DFT results

[r2SCAN+rVV10 on rescaled PBEsol geometries] nickel (space group Fm-3m, No. 225), {100}-microfaceted close-packed step (A step) on the (111) surface, unreconstructed, one layer high, from the vicinal (112) surface with terraces 5.7 Å wide (remark: this method missed its lab check): ledge formation energy per edge repeat unit = 475 meV, E_step per unit length = 193.5 meV/Å
[r2SCAN+rVV10 on rescaled PBEsol geometries] rhodium (space group Fm-3m, No. 225), [1-12] step on the (110) surface, unreconstructed, one layer high, from the vicinal (7 5 -1) surface with terraces 6.5 Å wide (remark: this method missed its lab check; run without spin, though a magnetic state lies lower): ledge formation energy per edge repeat unit = 298 meV, E_step per unit length = 64.1 meV/Å